Calculations on a Tm3Bi13O24(10-11) slab (R3) with DFT (r2SCAN) yield a surface energy of 0.46 J m-2.

With DFT (r2SCAN), we obtain for Mg4Al6O12S (I-43m) a total magnetic moment per atom of 0.00 μB/atom.

Calculations on Sr7ZnSn8O24 (P-4m2) with r2SCANh yield a total magnetic moment per atom of 0.00 μB/atom.

Calculations on Bi2Ge2S5 (P-3m1) with r2SCAN+D4 yield a cell volume per atom of 23.6 Å3/atom.

Calculations on a Ge2SiP4(112) slab (I-42m) with DFT (r2SCAN) yield a surface energy of 0.86 J m-2.

With hybrid DFT (HSE06), we obtain for Pr8BiV4O20(AsO4)3 (I-42m) (remark: 4f levels left out) a computed band gap of 3.76 eV.

Calculations on Sr3Te2Br2 (I213) with r2SCAN+rVV10 yield a shear modulus G of 9 GPa and an E of 23 GPa.

Calculations on Mg2TaRu (P4/nmm) with DFT (r2SCAN) yield a volumetric mass density of 7.56 g/cm3, a ΔE vs. competing phases of -12 meV/atom, a cohesive energy (E_coh) of 4.68 eV atom⁻¹ and an electronic DOS g(E_F) of 0.37 per eV per atom.

With DFT-LDA, we obtain for Sc6Nb3C8 (P-31m) an incompressibility of 193 GPa.

Calculations on Se2O5 (P2_1/c) with hybrid DFT (HSE06) yield a computed lowest direct bandgap of 4.68 eV and a computed band-gap energy (incl. SOC) of 4.67 eV.

Calculations on CdIn4As4S (R3m) with r2SCAN+rVV10 yield a formation energy per atom of -0.43 eV atom⁻¹.

With DFT (r2SCAN), we obtain for Mn2SnO6 (P-31m) an incompressibility of 230 GPa.

With DFT (r2SCAN), we obtain for BaSc31S32 (Pm) (remark: the magnetic order is undecided) a total magnetic moment per atom of 0.04 μB/atom.

Calculations on Na3Ge3TaSi2O14 (P1) with derived from HSE06, and from the study of self-trapping (r2SCAN, with the carrier's self-interaction removed) yield a computed E_g − STH level depth of 3.04 eV.

With r2SCAN+rVV10, we obtain for Cu(N2)(PF6) (P2_13) a computed band gap of 4.06 eV.

Calculations on a Li2Ni2Ga3(0001) slab (R-3m) (no spin) with DFT (r2SCAN) yield a WF of 2.11 eV.